Computed values

According to HSE06 hybrid DFT, hafnium incorporated on the lanthanum sublattice (Hf_La) in hexagonal La₂O₃ has a trap level Et − Ev (2+/+) of 0.67 eV and a trap depth Ec − Et (2+/+) of 4.61 eV.
At the HSE06 hybrid DFT level, nitrogen incorporated on the oxygen sublattice next to the magnesium vacancy (N_O–V_Mg) in MgO (space group Fm-3m, cubic) (remark: N_O–v_Mg(+5) may not be converged; N_O–v_Mg(+3) can rearrange into a lower defect; N_O–v_Mg can rearrange into a lower defect) shows a trap level Et − Ev (5+/3+) of 0.39 eV and a trap depth Ec − Et (5+/3+) of 6.15 eV.
At the HSE06 hybrid DFT level, the oxygen vacancy (V_O) in scheelite-type KTcO₄ (remark: further charges may be stable) shows a trap level Et − Ev (2+/+) of 1.61 eV, a trap depth Ec − Et (2+/+) of 3.16 eV, a trap level Et − Ev (+/0) of 2.83 eV and a trap depth Ec − Et (+/0) of 1.94 eV.
At the r2SCAN with HSE06 band edges level, thulium incorporated on the zinc sublattice (Tm_Zn) in Zn₂AlO₂N (space group Cmc2₁, orthorhombic) (remark: 4f levels left out) shows a trap level Et − Ev (+/0) of 3.26 eV and a trap depth Ec − Et (+/0) of 0.05 eV.
At the r2SCAN meta-GGA level, a vacancy of O next to interstitial H in monoclinic ZrO2 (space group P21/c) (remark: the atom fills the vacancy) shows a trap level Et − Ev (3+/+) of 1.62 eV, a trap level Et − Ev (+/0) of 4.07 eV and a trap level Et − Ev (0/-) of 4.27 eV.
According to r2SCAN+rVV10 with HSE06 band edges, Br vacancy in PbIBr (space group Pnma) (remark: further charges may be stable) has a trap level Et − Ev (+/-) of 2.35 eV and a trap depth Ec − Et (+/-) of 0.91 eV.
At the DD-RSH-CAM level, lithium incorporated on the zinc sublattice (Li_Zn) in Zn₅TeSe₄ (space group I-4m2, tetragonal) (Wyckoff position 4e at (0, 0, 0.4)) shows a trap level Et − Ev (0/-) of 0.09 eV and a trap depth Ec − Et (0/-) of 2.52 eV.
According to HSE06 hybrid DFT, Ca vacancy in Ca2SiB2O7 (space group P-421m) has a trap level Et − Ev (-/2-) of 2.03 eV and a trap depth Ec − Et (-/2-) of 5.69 eV.
At the HSE06 hybrid DFT level, a native silicon interstitial (Siᵢ) in Zn₂SiO₄-II (remark: further charges may be stable) shows a trap level Et − Ev (4+/2+) of 2.40 eV, a trap depth Ec − Et (4+/2+) of 2.33 eV, a trap level Et − Ev (2+/0) of 4.04 eV and a trap depth Ec − Et (2+/0) of 0.70 eV.
According to HSE06 hybrid DFT, sodium incorporated on the calcium sublattice (Na_Ca) in anhydrite (CaSO₄) (space group Cmcm, orthorhombic) (remark: further charges may be stable) has a trap level Et − Ev (0/-) of 0.62 eV and a trap depth Ec − Et (0/-) of 7.47 eV.
At the r2SCAN with HSE06 band edges level, the aluminum vacancy (V_Al) in Ca₁₁Al₁₄O₃₂ (space group C2, monoclinic) (crystallographic site 2a located at 0, 0.74, 0) (remark: further charges may be stable) shows a trap level Et − Ev (+/0) of 1.07 eV, a trap depth Ec − Et (+/0) of 3.82 eV, a trap level Et − Ev (0/-) of 1.80 eV, a trap depth Ec − Et (0/-) of 3.09 eV, a trap level Et − Ev (2-/3-) of 3.84 eV and a trap depth Ec − Et (2-/3-) of 1.06 eV.
At the HSE06 hybrid DFT level, magnesium incorporated on the holmium sublattice (Mg_Ho) in Li₆Ho(BO₃)₃ (space group P2₁/c, monoclinic) (remark: further charges may be stable; 4f levels left out) shows a trap level Et − Ev (0/-) of 0.82 eV and a trap depth Ec − Et (0/-) of 5.77 eV.
At the DD-RSH-CAM level, O vacancy in SrCaO2 (space group I41/amd) (remark: further charges may be stable) shows a trap level Et − Ev (2+/+) of 3.31 eV, a trap depth Ec − Et (2+/+) of 3.37 eV, a trap level Et − Ev (+/0) of 4.94 eV and a trap depth Ec − Et (+/0) of 1.74 eV.
At the r2SCAN meta-GGA level, lithium incorporated on the aluminum sublattice (Li_Al) in sapphire (Al₂O₃) (remark: the host may rearrange around Li_Al(+1)) shows a trap level Et − Ev (+/0) of 0.03 eV.
According to r2SCAN+rVV10 with HSE06 band edges, tin incorporated on the antimony sublattice (Sn_Sb) in stibioclaudetite (SbAsO₃) (space group P2₁/c, monoclinic) has a trap level Et − Ev (+/0) of 1.12 eV, a trap depth Ec − Et (+/0) of 3.38 eV, a trap level Et − Ev (0/-) of 1.65 eV and a trap depth Ec − Et (0/-) of 2.85 eV.
At the HSE06 hybrid DFT level, Y on Ge's site next to a vacancy of O in alpha-quartz GeO2 (space group P3121) (remark: the host may rearrange around Y_Ge–v_O(-1)) shows a trap level Et − Ev (+/-) of 3.67 eV and a trap depth Ec − Et (+/-) of 1.80 eV.